PtAgF4 (space group Fmmm), cobalt replacing platinum (CoPt), 1 of 4 replaced by DFT-PBEsol => largest local magnetic moment (spin contribution) 1.659 μ_B
Sc3SiTe2 (space group C2/m), (010) surface, 12.0 Å film by DFT-PBEsol => density of states N(E) averaged over approximately EF ± 0.2 eV 0.607 states/eV per atom
SrSc4Ni5 (space group P4/mmm), (110) surface plane, film 4.5 angstroms in thickness by HSE12 => electron work function 2.79 eV
Pd5Zn6 (space group C2/m), Pt substituting for Pd (site 3 of 3), 1 in 15 by DFT-PBEsol => density of states N(E) averaged over approximately EF ± 0.4 eV 0.308 states/eV per atom
La2Ir3PtSn4 (space group P-4m2), neutral Sn vacancy (site 2 of 3), 30-atom cell by DFT-PBEsol => density of states N(E) averaged over approximately EF ± 0.4 eV 0.701 states/eV per atom
Nb4GaGe (space group P4/mcc), (101) surface plane, film 4.0 angstroms in thickness by optB88-vdW => density of states N(E) averaged over approximately EF ± 0.2 eV 1.006 states/eV per atom
Sr2MoAgO6 (space group C2/m) by PET-OMat-S (machine-learned potential) => average volume per atom 14.2 Å^3/atom
RhAl6Ge2 (space group P-62m), (10-10) surface plane, film 17.5 angstroms in thickness by DFT (r2SCAN) => theoretical bandgap energy 0.00 eV
InGa2AlAs4 (space group I-4), neutral vacancy on the gallium sublattice (VGa) (site 1 of 2), pure-element reservoirs, 32-atom supercell by DFT (LDA) (remark: doubtful: it includes the strain energy of another functional's geometry) => energy of formation 3.58 eV
MnCuZn6 (space group P4/mmm), Fe substituting for Mn, 1 in 4 by DFT-PBEsol (remark: doubtful: it relaxed to a cell whose proportions differ from the given one's by over 8%) => substitutional energy 0.00 eV
ordered LaAs0.5Sb0.5 (space group P4/mmm) by DFT (r2SCAN) => average volume per atom 32.6 Å^3/atom
KTlI2 (space group R-3m), (11-20) surface plane, film 7.4 angstroms in thickness by DFT (LDA) => ionization energy 5.04 eV
M-type LuTaO4 (space group C2/c), ruthenium replacing lutetium (RuLu), 1 of 4 replaced by r2SCAN+rVV10 => total spin moment ms of the cell 1 μ_B, largest local magnetic moment (spin contribution) 0.735 μ_B
Cu8Ni4In3Sn (space group I4mm) by SOGGA11 => theoretical bandgap energy 0.00 eV
Cs2PbZn2S4 (space group C2/m), antimony replacing sulfur (SbS) (3-fold site), 1 of 12 replaced by DFT (r2SCAN) => theoretical largest gap near EF 1.568 eV, theoretical energy gap between occupied and unoccupied states 0.195 eV
Ba4PdCuZn2 (space group P-6m2), lithium replacing zinc (LiZn) (next to 3 Pd), 1 of 8 replaced by hybrid DFT (HSE06) => density of states N(E) averaged over approximately EF ± 0.4 eV 0.722 states/eV per atom
Hf5TiC6 (space group P4/mmm) by r2SCAN+SOC => density of states N(E) averaged over approximately EF ± 0.4 eV 0.126 states/eV per atom
RhPt (space group I41/amd), (110) surface plane, film 6.8 angstroms in thickness by HSE12s (remark: doubtful: it includes the strain energy of another functional's geometry) => surface formation energy 2.12 J/m^2
Sr6Te4SSe (space group C2/m) by DFT-PBEsol => formation enthalpy -1.83 eV per atom
Zr4CN3 (space group P4/mmm), (110) surface plane, film 4.6 angstroms in thickness by DFT (LDA) => electron work function 2.99 eV
Bi3InO6 (space group R-3), Se substituting for O (4-fold site), 1 in 24 by r2SCAN+D3(BJ)-ATM => theoretical largest gap near EF 2.255 eV, theoretical energy gap between occupied and unoccupied states 2.255 eV
Ru2Ni3CuAl6 (space group P4mm) by AM05 => density of states N(E) averaged over approximately EF ± 0.4 eV 0.431 states/eV per atom
Zr2MoAu (space group P4/mmm) by hybrid DFT (HSE06) (remark: doubtful: it includes the strain energy of another functional's geometry) => formation enthalpy -0.35 eV per atom
LiLaGe2 (space group Pnma), neutral La vacancy, 32-atom cell by AM05 => density of states N(E) averaged over approximately EF ± 0.4 eV 0.266 states/eV per atom
Li2GeF6 (space group P42/mnm), (100) surface plane, film 9.2 angstroms in thickness by DFT-PBEsol => ionization energy 7.93 eV
ordered Cd0.8Hg0.2Te (space group Cm), (010) surface plane, film 4.6 angstroms in thickness by DFT (r2SCAN) => ionization energy 5.53 eV
orthorhombic perovskite ScAlO3, iron replacing aluminum (FeAl), 1 of 8 replaced by DFT (LDA) => total spin moment ms of the cell 5 μ_B, largest local magnetic moment (spin contribution) 4.077 μ_B
V5Mo7 (space group C2/m) by PET-OMAD-S (machine-learned potential) => bulk elastic modulus 223 GPa
Zr3N4 (space group R-3m), (11-20) surface plane, film 3.4 angstroms in thickness by HISS (remark: doubtful: it includes the strain energy of another functional's geometry) => surface formation energy 1.98 J/m^2
SrCa2V2O8 (space group C2/m) by CAM-B3LYP => theoretical bandgap energy 8.33 eV
MgPtPd2 (space group P4/mmm), gold replacing palladium (AuPd), 1 of 16 replaced by r2SCAN+rVV10+SOC (remark: doubtful: it includes the strain energy of another functional's geometry) => substitutional energy -0.04 eV
In4AlP4As (space group I-4m2) by DFT (r2SCAN) => a-axis length 4.137 Å, lattice parameter c 29.34 Å